First-principles data

When Lu4FeCd3 (P4/mmm) is calculated with PET-OMat-S (machine-learned potential) (remark: doubtful: it relaxed to a cell whose proportions differ from the given one's by over 8%), the shear modulus (Hill average) is 25.65 GPa, the Young's modulus (Hill average) is 67.05 GPa, the elastic constant C11 is 88.83 GPa, the elastic constant C12 is 33.59 GPa, the elastic constant C13 is 49.50 GPa and the elastic constant C33 is 79.24 GPa. When CoPt₂Al₂ intermetallic (Imm2) is calculated with EAM (force field), the shear modulus (Hill average) is 54.86 GPa, the Young's modulus (Hill average) is 148.9 GPa, the Poisson's ratio (Hill average) is 0.357, the longitudinal speed of sound in a polycrystal is 4.618 km/s, the transverse speed of sound in a polycrystal is 2.179 km/s and the elastic Debye temperature is 299.7 K. We ran SevenNet-0 (machine-learned potential) on Bi1 K1 Mg2 Rb1 Sb1 (Amm2) and found that its shear modulus (Hill average) is 9.31 GPa, its Young's modulus (Hill average) is 23.70 GPa, its highest zone-centre vibration of the computed cell is 217.2 cm⁻¹, its energy relative to the Imm2 order is -1.272 meV/atom, its Poisson's ratio (Hill average) is 0.272 and its longitudinal speed of sound in a polycrystal is 2.757 km/s. We ran rev-vdW-DF2 on pyrite-type MgSe₂ (Pa3̄) and found that its shear modulus (Hill average) is 31.16 GPa, its Young's modulus (Hill average) is 78.25 GPa, its elastic constant C11 is 96.32 GPa, its elastic constant C12 is 31.92 GPa and its elastic constant C44 is 30.49 GPa. When La₂Pt₃Zn₃ intermetallic (Amm2) is calculated with MACE-MPA-0 (machine-learned potential), the shear modulus (Hill average) is 23.04 GPa, the Young's modulus (Hill average) is 62.80 GPa, the Poisson's ratio (Hill average) is 0.363, the longitudinal speed of sound in a polycrystal is 3.175 km/s, the transverse speed of sound in a polycrystal is 1.473 km/s and the elastic Debye temperature is 179.8 K. When Ca1 I1 O6 Tl1 (P312) is calculated with GGA-PBEsol, the shear modulus (Hill average) is 37.51 GPa, the Young's modulus (Hill average) is 98.60 GPa, the elastic constant C11 is 186.7 GPa, the elastic constant C12 is 108.8 GPa and the elastic constant C13 is 48.35 GPa. When ruthenium palladium iridium silicide (RuPd₄IrSi₃) (Amm2) is calculated with MACE-MPA-0 (machine-learned potential), the shear modulus (Hill average) is 63.36 GPa, the Young's modulus (Hill average) is 171.8 GPa, the Poisson's ratio (Hill average) is 0.356, the longitudinal speed of sound in a polycrystal is 5.208 km/s, the transverse speed of sound in a polycrystal is 2.464 km/s and the elastic Debye temperature is 340.9 K. We ran SevenNet-0 (machine-learned potential) on TaMn₃Pd₁₂ intermetallic (P4/mmm) and found that its shear modulus (Hill average) is 39.83 GPa, its Young's modulus (Hill average) is 108.0 GPa, its elastic constant C11 is 159.3 GPa, its elastic constant C12 is 113.2 GPa, its elastic constant C13 is 108.6 GPa and its elastic constant C33 is 145.0 GPa. We ran MACE-MPA-0 (machine-learned potential) on O8 Pb2 Si3 (C2/m) and found that its shear modulus (Hill average) is 30.55 GPa, its Young's modulus (Hill average) is 79.42 GPa, its Poisson's ratio (Hill average) is 0.300, its longitudinal speed of sound in a polycrystal is 4.228 km/s, its transverse speed of sound in a polycrystal is 2.261 km/s and its elastic Debye temperature is 316.6 K. When zinc nickel oxide (Zn₂NiO₃) (P3̄m1) is calculated with rigid-ion Morse (force field), the shear modulus (Hill average) is 114.5 GPa, the Young's modulus (Hill average) is 286.4 GPa, the elastic constant C11 is 347.8 GPa, the elastic constant C12 is 116.4 GPa, the elastic constant C13 is 110.8 GPa and the elastic constant C33 is 353.4 GPa. When F1 H5 Rb2 Si1 (I4mm) is calculated with PET-MAD-S 1.6 (machine-learned potential), the shear modulus (Hill average) is 9.37 GPa, the Young's modulus (Hill average) is 24.02 GPa, the elastic constant C11 is 36.70 GPa, the elastic constant C12 is 11.07 GPa, the elastic constant C13 is 10.91 GPa and the elastic constant C33 is 27.55 GPa. When Mg2Cd3S3Se2 (R3m) is calculated with PET-OMat-S (machine-learned potential), the shear modulus (Hill average) is 17.29 GPa, the Young's modulus (Hill average) is 46.45 GPa, the elastic constant C11 is 76.39 GPa, the elastic constant C12 is 37.75 GPa, the elastic constant C13 is 32.80 GPa and the elastic constant C33 is 85.02 GPa. When yttrium gallium indium nitride (Y₂GaInN₄) (Cmmm) is calculated with PET-OMAD-S (machine-learned potential), the shear modulus (Hill average) is 93.54 GPa, the Young's modulus (Hill average) is 228.8 GPa, the Poisson's ratio (Hill average) is 0.223, the longitudinal speed of sound in a polycrystal is 6.308 km/s, the transverse speed of sound in a polycrystal is 3.765 km/s and the elastic Debye temperature is 525.5 K. When CrNi12Sn3 (P4/mmm) is calculated with SevenNet-l3i5 (machine-learned potential), the shear modulus (Hill average) is 61.01 GPa, the Young's modulus (Hill average) is 164.2 GPa, the elastic constant C11 is 239.7 GPa, the elastic constant C12 is 148.8 GPa, the elastic constant C13 is 147.8 GPa and the elastic constant C33 is 231.9 GPa. We ran SOGGA on yttrium sulfide (Y₂S₃) (P2₁/m) and found that its shear modulus (Hill average) is 29.23 GPa, its Young's modulus (Hill average) is 76.24 GPa, its Poisson's ratio (Hill average) is 0.304, its longitudinal speed of sound in a polycrystal is 5.200 km/s and its transverse speed of sound in a polycrystal is 2.759 km/s. We ran r²SCAN on cesium platinum bromide (Cs₂PtBr₆) (Fm3̄m) (in the unit cell of Cs₂NpBr₆) and found that its shear modulus (Hill average) is 4.25 GPa, its Young's modulus (Hill average) is 10.13 GPa, its elastic constant C11 is 10.49 GPa, its elastic constant C12 is 2.97 GPa and its elastic constant C44 is 4.62 GPa. We ran PET-OMAD-S (machine-learned potential) on As1 Lu4 P1 Sb2 (P2/m) and found that its shear modulus (Hill average) is 20.88 GPa, its Young's modulus (Hill average) is 56.11 GPa, its Poisson's ratio (Hill average) is 0.344, its longitudinal speed of sound in a polycrystal is 3.116 km/s, its transverse speed of sound in a polycrystal is 1.520 km/s and its elastic Debye temperature is 176.0 K. When barium gold phosphide (BaAuP) (I4̄m2) is calculated with HISS, the shear modulus (Hill average) is 32.56 GPa, the Young's modulus (Hill average) is 83.50 GPa, the elastic constant C11 is 108.2 GPa, the elastic constant C12 is 43.18 GPa, the elastic constant C13 is 34.23 GPa and the elastic constant C33 is 136.5 GPa. We ran SevenNet-0 (machine-learned potential) on VAg₃ intermetallic (P6₃/mmc) and found that its shear modulus (Hill average) is 29.85 GPa, its Young's modulus (Hill average) is 81.80 GPa, its Poisson's ratio (Hill average) is 0.370, its longitudinal speed of sound in a polycrystal is 4.000 km/s, its transverse speed of sound in a polycrystal is 1.815 km/s and its elastic Debye temperature is 236.2 K. When rubidium indium iodide (RbIn₃I₄) (Cmmm) is calculated with SevenNet-0 (machine-learned potential), the shear modulus (Hill average) is 2.85 GPa, the Young's modulus (Hill average) is 8.02 GPa, the Poisson's ratio (Hill average) is 0.409, the longitudinal speed of sound in a polycrystal is 2.131 km/s, the transverse speed of sound in a polycrystal is 0.835 km/s and the elastic Debye temperature is 77.71 K. When Hf4Fe3Co (Pmmm) is calculated with SevenNet-l3i5 (machine-learned potential), the shear modulus (Hill average) is 37.36 GPa, the Young's modulus (Hill average) is 104.5 GPa, the Poisson's ratio (Hill average) is 0.399, the longitudinal speed of sound in a polycrystal is 4.205 km/s, the transverse speed of sound in a polycrystal is 1.721 km/s and the elastic Debye temperature is 232.7 K. When cadmium lead telluride (CdPb₄Te₅) (I4/mmm) is calculated with GFN1-xTB (tight binding), the shear modulus (Hill average) is 32.89 GPa, the Young's modulus (Hill average) is 86.80 GPa, the elastic constant C11 is 137.7 GPa, the elastic constant C12 is 114.9 GPa, the elastic constant C13 is 17.92 GPa and the elastic constant C33 is 156.5 GPa. When C4I2F6Te (C2/c) is calculated with SevenNet-0+D3(BJ) (machine-learned potential), the shear modulus (Hill average) is 3.63 GPa, the Young's modulus (Hill average) is 9.71 GPa and the Poisson's ratio (Hill average) is 0.336. We ran PET-OMat-S (machine-learned potential) on Cs2PbCl4 (C2/m) and found that its shear modulus (Hill average) is 6.04 GPa, its Young's modulus (Hill average) is 15.40 GPa, its Poisson's ratio (Hill average) is 0.275, its longitudinal speed of sound in a polycrystal is 2.235 km/s, its transverse speed of sound in a polycrystal is 1.244 km/s and its elastic Debye temperature is 123.4 K. When ytterbium silver mercury germanide (Yb₃Ag₂HgGe₃) (Ima2) is calculated with SevenNet-l3i5 (machine-learned potential), the shear modulus (Hill average) is 24.48 GPa, the Young's modulus (Hill average) is 64.27 GPa, the highest zone-centre vibration of the computed cell is 167.2 cm⁻¹, the energy relative to the Amm2 order is 3.802 meV/atom, the Poisson's ratio (Hill average) is 0.313 and the longitudinal speed of sound in a polycrystal is 3.047 km/s. When lutetium vanadium nickel oxide (Lu₂VNiO₆) (R3̄) is calculated with MACE-MPA-0 (machine-learned potential), the shear modulus (Hill average) is 55.30 GPa, the Young's modulus (Hill average) is 146.6 GPa, the elastic constant C11 is 273.6 GPa, the elastic constant C12 is 140.4 GPa, the elastic constant C13 is 83.96 GPa and the elastic constant C33 is 164.8 GPa. When titanium tantalum nickel silicide (TiTaNiSi₃) (Amm2) is calculated with MACE-MPA-0 (machine-learned potential), the shear modulus (Hill average) is 77.56 GPa, the Young's modulus (Hill average) is 201.7 GPa, the Poisson's ratio (Hill average) is 0.300, the longitudinal speed of sound in a polycrystal is 6.139 km/s, the transverse speed of sound in a polycrystal is 3.280 km/s and the elastic Debye temperature is 449.7 K. We ran r²SCAN on calcium zirconium nitride (CaZrN₂) (R3̄m) and found that its shear modulus (Hill average) is 133.4 GPa, its Young's modulus (Hill average) is 319.1 GPa, its elastic constant C11 is 380.8 GPa, its elastic constant C12 is 89.24 GPa and its elastic constant C13 is 72.02 GPa. We ran SevenNet-0 (machine-learned potential) on cadmium zinc tin oxide (CdZn₃SnO₆) (R3m) and found that its shear modulus (Hill average) is 31.65 GPa, its Young's modulus (Hill average) is 87.76 GPa, its elastic constant C11 is 177.1 GPa, its elastic constant C12 is 120.0 GPa, its elastic constant C13 is 96.43 GPa and its elastic constant C33 is 180.0 GPa. When TaSiSe2 (P63/mmc) is calculated with SevenNet-l3i5 (machine-learned potential), the shear modulus (Hill average) is 24.45 GPa, the Young's modulus (Hill average) is 64.23 GPa, the elastic constant C11 is 102.5 GPa, the elastic constant C12 is 61.31 GPa, the elastic constant C13 is -2.38 GPa and the elastic constant C33 is 200.0 GPa. We ran SevenNet-l3i5 (machine-learned potential) on RuIr4Ni (Amm2) and found that its shear modulus (Hill average) is 87.05 GPa, its Young's modulus (Hill average) is 238.2 GPa, its Poisson's ratio (Hill average) is 0.368, its longitudinal speed of sound in a polycrystal is 4.779 km/s, its transverse speed of sound in a polycrystal is 2.184 km/s and its elastic Debye temperature is 303.5 K. We ran MACE-MPA-0 (machine-learned potential) on Al5 In1 N5 Sb1 (Cm) and found that its shear modulus (Hill average) is 30.69 GPa, its Young's modulus (Hill average) is 81.62 GPa, its Poisson's ratio (Hill average) is 0.330, its longitudinal speed of sound in a polycrystal is 5.393 km/s, its transverse speed of sound in a polycrystal is 2.718 km/s and its elastic Debye temperature is 370.3 K.